Computed values

| compound | symmetry | theory | volume [A^3/atom] |
|---|---|---|---|
| orthorhombic TiGeO4 | #65 | rigid-ion Morse (force field) | 9.9 |
| Cd3HgZnTe5 | P1 | DFT-PBEsol | 32.9 |